[GGA-PBEsol] Ag5 Se4 in I4/m, Cu incorporated on the Ag sublattice (Cu(Ag)) (6-fold site), 1 in 15: a = 10.04 angstrom, unit-cell parameter c = 4.243 angstrom, average of the 6 shortest interatomic distances from the doping site = 2.577 angstrom, relative variation of the volume per atom = -1.679 %
[GGA-PBEsol] Nb14 Rh1 W1 in Cmmm, neutral Nb vacancy defect (Vac(Nb)) (site 4 of 6), 32-atom cell, from the pure elements: energy of formation = 3.4 eV
[r²SCAN] Ga3 La1 Zn1 in I4mm, neutral Ga antisite on the Zn site (Ga(Zn)), 25-atom cell: DOS within ~0.4 eV of E_F = 0.255 states/eV per atom
[PBEsol+D3(BJ)] Al2 As1 B1 P2 in P3m1, (11-20) face, 9.2 Å film (remark: doubtful: it includes the strain energy of another functional's geometry): E_surf = 1.2 J m-2
[r²SCAN] Al3 Hf1 Ni1 Rh2 Zr2 in Amm2, (010) face, 6.1 Å film: computed VBM–CBM gap = 0.0 eV
[BEEF-vdW] BaRh2Sb in R-3m, Pb substituting for Sb, 1 in 8 (remark: doubtful: it includes the strain energy of another functional's geometry): substitutional energy = 1.3 eV
[rMS-RPBEl] Au4 Pd3 Y1 in C2/m, neutral native Y interstitial (Y(i)), 32-atom cell, from the pure elements (remark: doubtful: it includes the strain energy of another functional's geometry): energy of formation = -1.8 eV
[GGA-PBEsol] As1 Ba1 Mn2 P1 in I4mm, (100) face, 3.8 Å film: DOS within ~0.2 eV of E_F = 0.580 states/eV per atom, spin polarization P close to the Fermi level = -46.12 %, highest spin moment of any atom = 2.943 μ_B
[WC] Ba1 Ir1 Rh1 Si2 in I-4m2, (100) face, 4.1 Å film: WF = 4.5 eV
[GGA-PBEsol] Na3 Nb1 S2 Se2 in Fmm2, neutral Nb antisite on the Na site (Nb(Na)) (14-fold site), 32-atom cell: net spin magnetization integrated over the cell = 2 μ_B, highest spin moment of any atom = 0.704 μ_B
[BEEF-vdW] In3AsSSe2 in Pmn21, (100) surface, 10.3 Å film: electron affinity = 4.7 eV
[r²SCAN] Cu1 Ru2 Ti3 in P4/mmm: DOS within ~0.4 eV of E_F = 0.634 states/eV per atom